crystal  space group  functional  remark  mixing energy relative to SiC₂N₄ and SnC₂N₄ in the Pn3̄m structure [meV atom⁻¹]
SnSiC₄N₈  P4̄3m  B3PW91  doubtful: it includes the strain energy of another functional's geometry  -0.877